formula & symmetry & system & theory & ionization potential (IP) [eV] \\
\hline
HfSn$_2$S$_4$Se$_2$ & No. 12 & free-standing 2D crystal, 2 ML & r²SCAN+rVV10 & 6.4 \\